Within PBEsol, In5BNAs5 (Cm) is found to have an E$_{form}$ of 0.02 eV atom⁻¹.
Within HSE06, CaMgTi$_4$O$_{10}$ (Amm2) is found to have a longest O bond length in the first coordination shell of 2.138 Å.
Within LAK, Ce$_2$GaAl$_4$Si (Amm2) (remark: doubtful: it includes the strain energy of another functional's geometry) is found to have an E$_{form}$ of -0.48 eV atom⁻¹.
Within mBJ, Mg2Hg2SSe3 (R3m) (+1.5% uniaxial strain along [1-100]) is found to have a calculated E$_g$^dir of 0.928 eV.
Mg$_2$SSe (P3m1) was studied in PBEsol, where its mass density equals 2.731 g/cm3, its average nearest-neighbor distance equals 2.478 Å, its lattice parameter a equals 4.119 Å, its c-axis length equals 6.606 Å and its average distance from the Mg site to its 4 nearest neighbors equals 2.509 Å.
Within MN15, TlAsP$_2$Se$_6$ (P2$_1$) is found to have a calculated E$_g$^dir of 3.307 eV.
Nb$_3$Ru (Pm$\bar{3}$n) (-0.5% uniaxial strain along [111]) was studied in HSE06, where its calculated E$_g$ equals 0.00 eV.
Ba$_3$Al$_2$GeSi (C2/c) was studied in r2SCAN, where its E$_{form}$ equals -0.52 eV atom⁻¹.